DFT results

nickel aluminum germanide (NiAl6Ge2) (P-62m) by r2SCAN => states at the Fermi level 0.38 per eV per atom
EuGe2-type SrGe2 by r2SCAN => states at the Fermi level 0.091 per eV per atom
Ni-Pd-Cu compound NiPd2Cu3 (P-1) by r2SCAN => states at the Fermi level 0.59 per eV per atom
LaNiPdSnSb (P4/nmm) by r2SCAN => states at the Fermi level 0.42 per eV per atom
YTiAsO (P4/nmm) by r2SCAN => states at the Fermi level 0.47 per eV per atom
barium indium germanide (Ba2InGe2) (P4/mbm) by r2SCAN => states at the Fermi level 0.55 per eV per atom
naumannite (Ag2Se) by r2SCAN => states at the Fermi level 0.017 per eV per atom
Mn2NiPd6 (Fmmm) by r2SCAN => states at the Fermi level 0.68 per eV per atom
yttrium nickel iridium silicide (Y2NiIr4Si3) (P-4m2) by r2SCAN => states at the Fermi level 0.47 per eV per atom
lithium scandium hafnium sulfide (Li3Sc2HfS6) (C2/m) by r2SCAN => states at the Fermi level 0.29 per eV per atom
AgZn8Ga5 (I-4) by r2SCAN => states at the Fermi level 0.27 per eV per atom
Ca-Pt-In compound Ca3Pt2In3 (P-62m) by r2SCAN => states at the Fermi level 0.63 per eV per atom
Pd2RhTe4 (C2/m) by r2SCAN => states at the Fermi level 0.49 per eV per atom
Li3Cd2IrO6 (C2/m) by r2SCAN => states at the Fermi level 0.15 per eV per atom
strontium calcium gold nitride (SrCa2AuN) (P4/mmm) by r2SCAN => states at the Fermi level 0.48 per eV per atom
lanthanum ytterbium selenide (LaYbSe3) (Cmcm) by r2SCAN+rVV10 => states at the Fermi level 0.30 per eV per atom